Calculated properties

GeSiO4 (C2221), (110) surface, 5.0 Å film
functional: DFT (PBEsol)
mean NN distance: 1.662 angstrom
slab thickness between the outermost nuclei: 2.353 angstrom
closest atom–atom distance: 1.628 angstrom

Th2SiGe (Pmc21), (010) surface, 11.7 Å film
functional: r2SCAN meta-GGA
mean NN distance: 2.870 angstrom
slab thickness between the outermost nuclei: 10.24 angstrom
closest atom–atom distance: 2.639 angstrom

CuPt-ordered In₀.₅Ga₀.₅Sb (112̄0), 4.5 Å slab
functional: DFT (PBE)
mean NN distance: 2.698 angstrom
slab thickness between the outermost nuclei: 3.075 angstrom
closest atom–atom distance: 2.646 angstrom

ordered Cd₀.₅Zn₀.₅Te (112̄0) (#156), 8.8 Å slab
functional: r2SCAN meta-GGA
mean NN distance: 2.656 angstrom
slab thickness between the outermost nuclei: 7.434 angstrom
closest atom–atom distance: 2.577 angstrom

PtNiAl₃ (112̄0) (#156), 6.2 Å slab
functional: DFT (PBE)
mean NN distance: 2.472 angstrom
slab thickness between the outermost nuclei: 4.247 angstrom
closest atom–atom distance: 2.405 angstrom

FeNbTe₃ (#11), sheet, 1L nanosheet
functional: PBE+D3(BJ)
mean NN distance: 2.664 angstrom
thickness t measured between outermost atomic centres: 4.560 angstrom
unit-cell edge length a: 3.382 angstrom
cell length b: 10.27 angstrom

WGeSi (Cmmm), (010) surface, 16.2 Å film
functional: DFT (PBE)
mean NN distance: 2.612 angstrom
slab thickness between the outermost nuclei: 15.44 angstrom
closest atom–atom distance: 2.433 angstrom

scandium aluminate (ScAlO₃) (#161), (112̄0)-oriented surface, 5.1 Å slab
functional: DFT (PBEsol)
mean NN distance: 1.877 angstrom
slab thickness between the outermost nuclei: 4.153 angstrom
closest atom–atom distance: 1.785 angstrom

GaAlNP (112̄0) (#160), 6.9 Å slab
functional: DFT (PBEsol)
mean NN distance: 1.921 angstrom
slab thickness between the outermost nuclei: 5.956 angstrom
closest atom–atom distance: 1.721 angstrom

Ga3P2Sb (Imm2), (010) surface, 18.2 Å film
functional: DFT (PBE)
mean NN distance: 2.427 angstrom
slab thickness between the outermost nuclei: 16.66 angstrom
closest atom–atom distance: 2.381 angstrom

ZrTiNbN3 (Imm2), (010) surface, 8.8 Å film
functional: DFT (PBEsol)
mean NN distance: 2.127 angstrom
slab thickness between the outermost nuclei: 6.783 angstrom
closest atom–atom distance: 2.071 angstrom

CuZnSe2 (R3m), (11-20) surface, 5.9 Å film
functional: DFT (PBE)
mean NN distance: 2.371 angstrom
slab thickness between the outermost nuclei: 4.434 angstrom
closest atom–atom distance: 2.333 angstrom

ordered Sc₀.₅In₀.₂₅Al₀.₂₅N (010) (#12), 6.4 Å slab
functional: DFT (PBE)
mean NN distance: 2.017 angstrom
slab thickness between the outermost nuclei: 4.877 angstrom
closest atom–atom distance: 1.898 angstrom

tellurium (Te) (#152), (0001)-oriented surface, 8.0 Å slab
functional: r2SCAN meta-GGA
mean NN distance: 2.658 angstrom
slab thickness between the outermost nuclei: 5.160 angstrom
closest atom–atom distance: 2.658 angstrom

ordered In₀.₆Ga₀.₄P₀.₆As₀.₄ (112̄0) (#160), 4.1 Å slab
functional: DFT (PBEsol)
mean NN distance: 2.425 angstrom
slab thickness between the outermost nuclei: 2.879 angstrom
closest atom–atom distance: 2.287 angstrom

Zr3C2N (P6322), (10-10) surface, 9.7 Å film
functional: DFT (PBEsol)
mean NN distance: 2.208 angstrom
slab thickness between the outermost nuclei: 8.038 angstrom
closest atom–atom distance: 2.084 angstrom